First-principles data

[HSE06-D3(BJ)//r²SCAN+rVV10] α-cristobalite SiO2(101) with 4.9 single silanols per nm², reaction O-AlMe2* + H2O2 → O-AlMe(OOH)* + CH4 (co-reactant's ligand exchange; following O-H* + AlMe3 → O-AlMe2* + CH4; the grafted Al is bonded to one O and one OH of the surface), 1.63 nm² cell: computed pre-reaction bandgap of the thin slab with surface states included = 5.93 eV, pre-reaction HOMO level of the slab relative to E_vac = -7.30 eV, slab LUMO energy relative to vacuum before the reaction step = -1.37 eV, computed thin-slab E_g at the TS including surface states = 6.57 eV, computed band gap of the thin slab after the reaction step (surface states included, any gas-phase product removed) = 6.44 eV, top of the slab's occupied states referenced to vacuum after the step once any gaseous product has left = -8.41 eV